MS-PBEl predicts that ordered Co<sub>2</sub>FeSi<sub>0.25</sub>Ge<sub>0.75</sub> (No. 221) (remark: doubtful: it includes the strain energy of another functional's geometry) has an E<sub>mix</sub> (ref. Co<sub>2</sub>FeSi and Co<sub>2</sub>FeGe, both Pm-3m) of 6.523 meV atom⁻¹.